First-principles data

[r2SCAN] Ag2 La1 Zn1 [R-3m], (11-20)-oriented surface, 11.4 Å slab: D(E) averaged from about 0.2 eV below to about 0.2 eV above EF = 0.783 states/eV per atom
[r2SCAN] H1 In1 K1 Sb1 [R3m]: volume = 29.3 Å³/atom
[LDA] As5 P1 Sc6 [C2/m], (010)-oriented surface, 17.1 Å slab: work function φ = 4.42 eV
[r2SCAN] Sc5C [R-3m], O substituting for C, 1 in 4: D(E) averaged from about 0.4 eV below to about 0.4 eV above EF = 1.208 states/eV per atom